crystal & space group & case & functional & remark & result \\
\hline
an adlayer of CN on Ru(0001) & - & 1.02 nm² cell & rev-vdW-DF2 & - & eΦ at an adsorbate coverage of 8.8 per nm² 7.38 eV; average QTAIM (Bader) charge per adsorbate at 8.8 nm⁻² -0.48 e; eΦ at an adsorbate coverage of 9.8 per nm² 7.75 eV; average QTAIM (Bader) charge per adsorbate at 9.8 nm⁻² -0.46 e; eΦ at an adsorbate coverage of 13.8 per nm² 8.46 eV; average QTAIM (Bader) charge per adsorbate at 13.8 nm⁻² -0.37 e \\
P adlayer on the mixed Al/Ir-terminated IrAl(110) surface & - & periodic surface cell of 1.02 square nanometres & rev-vdW-DF2 & - & eΦ at an adsorbate coverage of 13.7 per nm² 4.64 eV; average QTAIM (Bader) charge per adsorbate at 13.7 nm⁻² -0.17 e; eΦ at an adsorbate coverage of 15.6 per nm² 4.75 eV; average QTAIM (Bader) charge per adsorbate at 15.6 nm⁻² -0.14 e \\
coherently strained Ir film on bare ZrN(100) & - & film thickness of 3 monolayers & r2SCAN+rVV10 & - & work function, φ 4.31 eV; closest film–substrate contact to N, first film layer 2.05 Å; Bader partial charge per atom in the first layer -0.26 e; magnitude of the Hirshfeld spin population N↑ − N↓ per atom in the top layer 0.00 μ_B; d-band center (εd) of the topmost layer relative to EF -2.13 eV \\
tetragonal tantalum phosphide (TaP) & I4₁md & suspended (001)-oriented film, 2.28 nm in thickness,, Ta-terminated upper face, dissimilar lower face, 16 atomic layers & PBEsol on rescaled r2SCAN geometries & this method missed its lab check on elements' work functions & mean work function φ (upper and lower surfaces) 4.93 eV \\
H-adsorbed Cu(111) (θ = 9.1 H/nm², initially adsorbate-free surface) & - & in-plane supercell area: 0.66 nm2 & r2SCAN+rVV10 & this method missed its lab check on level shifts & E_vac − EF 4.95 eV; work function change upon surface modification 0.00 eV \\
Rh & Fm-3m & free-standing 0.64 nm diameter [100] nanowire, 9 atoms per repeat & DFT (r2SCAN) & this method missed its lab check on elements' work functions; magnetic here, unlike the bulk, perhaps spuriously & electron work function 4.36 eV \\
one tungsten atom on an unsupported 1H-phase TaS₂ monolayer with one sulfur vacancy on the upper side & - & where the adatom comes to rest from above, 2D periodic sheet model with 47 atoms & rev-vdW-DF2 & - & work function of the atom-bearing side 5.70 eV \\
pseudomorphic Pd on Zn(0001) & - & 1 monolayer & r2SCAN+rVV10 & - & work function, φ 5.11 eV; closest film–substrate contact to Zn, first film layer 2.61 Å; Bader partial charge per atom in the first layer -0.21 e; magnitude of the Hirshfeld spin population N↑ − N↓ per atom in the top layer 0.00 μ_B; d-band center (εd) of the topmost layer relative to EF -2.62 eV \\
(CH₃)₃CN adlayer on the Si-terminated WSi₂(112) surface (tetragonal phase) & - & periodic surface cell of 1.66 square nanometres & rev-vdW-DF2 & - & eΦ at an adsorbate coverage of 0.6 per nm² 4.21 eV; average QTAIM (Bader) charge per adsorbate at 0.6 nm⁻² -1.42 e; eΦ at an adsorbate coverage of 1.2 per nm² 3.90 eV; average QTAIM (Bader) charge per adsorbate at 1.2 nm⁻² -1.44 e; eΦ at an adsorbate coverage of 1.8 per nm² 3.61 eV; average QTAIM (Bader) charge per adsorbate at 1.8 nm⁻² -1.45 e \\
pseudomorphic Au on bare TiC(100) & - & 2 monolayers & r2SCAN+rVV10 & - & work function, φ 4.70 eV; closest film–substrate contact to C, first film layer 2.13 Å; Bader partial charge per atom in the first layer -0.07 e; magnitude of the Hirshfeld spin population N↑ − N↓ per atom in the top layer 0.00 μ_B; d-band center (εd) of the topmost layer relative to EF -3.54 eV \\
initially bare Pt(111), after adsorbing 3.7 Cl per nm² & - & 0.80 nm² cell & r2SCAN+rVV10 & r2SCAN+rVV10's magnetism here may be an artefact; this method missed its lab check on level shifts & E_vac − EF 5.62 eV; work function change upon surface modification -0.17 eV \\
W & Im-3m & free-standing 1.01 nm diameter [100] nanowire, 16 atoms per repeat & DFT (r2SCAN) & this method missed its lab check on elements' work functions & electron work function 4.14 eV \\
I-covered NiAl(110) at a coverage of 8.7 I atoms/nm², starting from the clean surface & - & in-plane supercell area: 0.92 nm2 & rev-vdW-DF2//r2SCAN+rVV10 & a rebuilt layer, which a real surface needn't reach; r2SCAN+rVV10 missed its lab check on level shifts & E_vac − EF 5.13 eV; work function change upon surface modification 0.25 eV \\
W(100) substrate with a pseudomorphic Pd coating & - & film thickness of 3 monolayers & r2SCAN+rVV10 & the slab's magnetism may be an artefact & work function, φ 4.74 eV; closest film–substrate contact to W, first film layer 2.64 Å; Bader partial charge per atom in the first layer -0.43 e; magnitude of the Hirshfeld spin population N↑ − N↓ per atom in the top layer 0.00 μ_B; d-band center (εd) of the topmost layer relative to EF -1.56 eV \\
cubic Mo₃Al & Pm3̄n & freestanding [111]-oriented nanowire, 0.6 nm in diameter,, modeled as a periodic Al₄Mo₁₂ cell of 16 atoms & RPBE on rescaled r2SCAN geometries & this method missed its lab check on elements' work functions & electron work function 3.72 eV \\
an adlayer of CH3 on Si-terminated MnP-type RhSi(011) (axes b < a < c) & - & 1.58 nm² cell & rev-vdW-DF2 & - & eΦ at an adsorbate coverage of 5.1 per nm² 4.46 eV; average QTAIM (Bader) charge per adsorbate at 5.1 nm⁻² -0.64 e; eΦ at an adsorbate coverage of 6.3 per nm² 4.41 eV; average QTAIM (Bader) charge per adsorbate at 6.3 nm⁻² -0.55 e; eΦ at an adsorbate coverage of 7.6 per nm² 4.35 eV; average QTAIM (Bader) charge per adsorbate at 7.6 nm⁻² -0.49 e \\
cubic rhodium aluminide (RhAl) & Pm3̄m & suspended (100)-oriented film, 0.45 nm in thickness,, 3 atomic planes, top and bottom surfaces terminated by aluminum & PBEsol on rescaled r2SCAN geometries & this method missed its lab check on elements' work functions; the relaxation wasn't fully converged & electron work function 4.27 eV \\
adlayer of Me-amd on Al-terminated θ-CuAl2(001) & - & 1.83 nm² cell, Me-amd: N,N'-dimethylacetamidinate & rev-vdW-DF2 & - & eΦ at an adsorbate coverage of 3.8 per nm² 1.83 eV; average QTAIM (Bader) charge per adsorbate at 3.8 nm⁻² -1.01 e \\
SiCl adlayer on Si-terminated CoSi₂(111) & - & periodic surface cell of 1.12 square nanometres & rev-vdW-DF2 & the surface itself rearranges & eΦ at an adsorbate coverage of 11.7 per nm² 5.39 eV \\
Si-terminated PtSi(011) bearing a NH adlayer (axes b < a < c) & - & periodic surface cell of 1.58 square nanometres & rev-vdW-DF2 & the surface itself rearranges & eΦ at an adsorbate coverage of 0.6 per nm² 4.78 eV; average QTAIM (Bader) charge per adsorbate at 0.6 nm⁻² -1.42 e; eΦ at an adsorbate coverage of 7.6 per nm² 4.47 eV; average QTAIM (Bader) charge per adsorbate at 7.6 nm⁻² -1.26 e \\
NH₂(ads) layer on TiSi₂(131) (C54 phase, Si/Ti-term., a < b < c) & - & periodic surface cell of 1.11 square nanometres & rev-vdW-DF2 & - & eΦ at an adsorbate coverage of 7.2 per nm² 2.54 eV; average QTAIM (Bader) charge per adsorbate at 7.2 nm⁻² -0.72 e; eΦ at an adsorbate coverage of 9.0 per nm² 2.71 eV; average QTAIM (Bader) charge per adsorbate at 9.0 nm⁻² -0.71 e; eΦ at an adsorbate coverage of 10.9 per nm² 2.62 eV; average QTAIM (Bader) charge per adsorbate at 10.9 nm⁻² -0.72 e \\
pristine Co(0001) & - & inhibitor layer of acetic acid (bound by AcOH → C2H3O2* + ½ H2), 1.47 nm² surface unit cell, packing density 0.7 molecules/nm² & r2SCAN+rVV10 & - & work function φ 4.55 eV \\
layer of adsorbed acetylacetonate ligands on the Al/Co-terminated CoAl(110) surface & - & 1.6 nm² cell, acac: acetylacetonate & rev-vdW-DF2 & - & eΦ at an adsorbate coverage of 1.3 per nm² 4.17 eV; average QTAIM (Bader) charge per adsorbate at 1.3 nm⁻² -1.85 e; eΦ at an adsorbate coverage of 3.1 per nm² 3.30 eV; average QTAIM (Bader) charge per adsorbate at 3.1 nm⁻² -1.91 e; eΦ at an adsorbate coverage of 4.4 per nm² 2.57 eV; average QTAIM (Bader) charge per adsorbate at 4.4 nm⁻² -1.19 e \\
W(110) substrate with a pseudomorphic Au coating & - & 1 monolayer & r2SCAN+rVV10 & - & work function, φ 5.02 eV; closest film–substrate contact to W, first film layer 2.86 Å; Bader partial charge per atom in the first layer -0.31 e; magnitude of the Hirshfeld spin population N↑ − N↓ per atom in the top layer 0.00 μ_B; d-band center (εd) of the topmost layer relative to EF -4.30 eV \\